DFT results

| Compound | Symmetry | Case | Functional | Remark | Result |
|---|---|---|---|---|---|
| orthorhombic BaAl<sub>2</sub>Si<sub>2</sub> | Cmcm, orthorhombic | relaxed using the r2SCAN functional, a the shortest axis and b the longest | r2SCAN + spin-orbit coupling + Boltzmann transport with a constant relaxation time | the same calculation in r2SCAN missed its lab check on Hall coefficients for a constant mean free path | ordinary weak-field Hall coefficient at 295 K (negative if electron-like) (field along a) 10.2 ×10⁻¹⁰ m³/C; ordinary weak-field Hall coefficient at 295 K (negative if electron-like) (field along b) -23.5 ×10⁻¹⁰ m³/C; ordinary weak-field Hall coefficient at 295 K (negative if electron-like) (field along c) -0.785 ×10⁻¹⁰ m³/C; ordinary weak-field Hall coefficient at 295 K (negative if electron-like) (averaged over directions) -4.67 ×10⁻¹⁰ m³/C |
| K3Au5Tl | Imma | r2SCAN structure, axes a < c < b | LAK + Boltzmann transport with a constant mean free path | the same calculation in r2SCAN missed its lab check | ordinary weak-field Hall coefficient at 295 K (negative if electron-like) (field along a) -17.0 ×10⁻¹⁰ m³/C; ordinary weak-field Hall coefficient at 295 K (negative if electron-like) (field along b) -13.7 ×10⁻¹⁰ m³/C; ordinary weak-field Hall coefficient at 295 K (negative if electron-like) (field along c) -1.68 ×10⁻¹⁰ m³/C; ordinary weak-field Hall coefficient at 295 K (negative if electron-like) (averaged over directions) -10.8 ×10⁻¹⁰ m³/C |
| hexagonal CaHgPb | P6<sub>3</sub>/mmc, hexagonal | after r2SCAN structural relaxation | PBEsol + Boltzmann transport with a constant relaxation time | the same calculation in r2SCAN missed its lab check on Hall coefficients for a constant mean free path | ordinary weak-field Hall coefficient at 295 K (negative if electron-like) (field along a) -4.44 ×10⁻¹⁰ m³/C; ordinary weak-field Hall coefficient at 295 K (negative if electron-like) (field along c) -4.66 ×10⁻¹⁰ m³/C; ordinary weak-field Hall coefficient at 295 K (negative if electron-like) (averaged over directions) -4.51 ×10⁻¹⁰ m³/C |
| hexagonal Zr<sub>5</sub>Pt<sub>3</sub> | P6<sub>3</sub>/mcm, hexagonal | after r2SCAN structural relaxation | PBEsol + Boltzmann transport with a constant mean free path | the same calculation in r2SCAN missed its lab check; may not be converged; so anisotropic that a polycrystal's value can lie far from the mean | ordinary weak-field Hall coefficient at 295 K (negative if electron-like) (field along a) -0.123 ×10⁻¹⁰ m³/C; ordinary weak-field Hall coefficient at 295 K (negative if electron-like) (field along c) 7.10 ×10⁻¹⁰ m³/C; ordinary weak-field Hall coefficient at 295 K (negative if electron-like) (averaged over directions) 2.28 ×10⁻¹⁰ m³/C |